When a surface Co atom (bonded to H and 9 Co, and to C of the adsorbate; 0.1 Å above the adsorbate-free surface's top heavy atom) beside intact adsorbed AlMe2Cl on adsorbate-free Co(0001) (coverage 1.19 per nm²) is calculated with r2SCAN on r2SCAN+rVV10 geometries (remark: partly dissociated, with a bond stretched by over 18%; at best metastable, as a reacted form is lower), the ground-state Bader charge of Co is 0.07 e, the Q_Bader of Co (final state, incl. core-hole charge) is -0.03 e, the local spin magnetic moment on Co in the ground state is 1.78 μB and the Co local spin moment in the core-ionized state is 0.49 μB.